{"compound": "AlN", "system": "substitutional Os on the Al site (OsAl), μ_tot(q = +1) = 0 μB, μ_tot(q = 0) = 1 μB", "method": "r²SCAN", "remark": "such values missed their lab check", "emission FWHM at 0 K for electron capture in charge state +1 [eV]": 0.50, "PL FWHM (0 K, hole capture, initial charge 0) [eV]": 0.51}
{"compound": "CH3CH(CH3)O* dissociation to CH3CHCH3* + O* on the TiN(100) surface exposing both N and Ti", "method": "optB88-vdW//rev-vdW-DF2", "remark": "not checked against measurements", "energy of reaction with all species adsorbed separately [eV]": 0.20}
{"compound": "gas-phase dissociative ionization e⁻ + MnCp(CO)2(OH2) → Mn(CO)2(OH2)⁺ + Cp + 2 e⁻", "method": "ωB97M-V//ωB97X-D3(BJ)", "remark": "not checked against measurements", "thermochemical threshold Eth(0 K) [eV]": 9.19}
{"compound": "baddeleyite-type HfO2", "system": "substitutional vanadium on the Hf site, charge -1, spin 1, about C1 symmetry, nucleus: O with 2 Hf at 2.02 to 2.08 Å and 1 V at 2.05 Å, 2.05 Å from the atom with the most spin", "method": "HSE06", "principal component of A(¹⁷O) with the smallest absolute value [MHz]": 0.78, "principal component of A(¹⁷O) with the second-largest magnitude [MHz]": 3.74, "principal component of A(¹⁷O) with the largest absolute value [MHz]": 6.35, "core-polarization contribution to the ¹⁷O isotropic hyperfine coupling constant [MHz]": 0.54}
{"compound": "TiSi2", "space_group": "Cmcm", "system": "Y migration by the vacancy mechanism, on Ti's site, paired with a vacancy of Ti, axes a < c < b", "method": "r²SCAN", "remark": "this method missed its lab check; an upper bound", "activation energy of diffusion at a fixed vacancy concentration [eV]": 5.54}
{"compound": "the aqueous equilibrium [Cd(C6H4O2)(H2O)3] ⇌ [Cd(C6H4O2)(OH)(H2O)2]⁻ + H⁺", "system": "ligand, in any protonation state: catecholate", "method": "ωB97M-V/SMD//B3LYP-D4 with 12 explicit outer waters", "remark": "this method missed its lab check; the method's mean absolute error on like measurements is 1.6 log units", "pK_a at 25 °C": 10.1, "ΔG°_rxn(25 °C) [kJ/mol]": 57.8}
{"compound": "GaN", "system": "Mo interstitial defect (Mo_i), charge +3, spin 3/2, about Cs symmetry, nucleus: Ga with 4 N at 1.82 to 2.21 Å, 1 Mo at 2.48 Å and 1 Ga at 2.62 Å, 2.48 Å from the atom with the most spin", "method": "PBEsol on HSE06 geometries", "remark": "the isotropic part lacks core polarization", "isotropic hyperfine parameter a(⁶⁹Ga) [MHz]": 0.07, "⁶⁹Ga anisotropic hyperfine parameter b (A∥ = a + 2b) [MHz]": 5.15}
{"compound": "V_N–H complex near the Al2SiO5/GaN(0001) interface", "system": "1.5 Å into the GaN from its (0001) gallium-face interface with Al2SiO5 (interface 1)", "method": "HISS", "remark": "one site in one model; the defect moves or rebonds away from this site; the passivant doesn't stay bonded at the defect; not checked against measurements", "dissociation energy for release of a free H atom, defect charge q = +1 in both initial and final states [eV]": 1.25}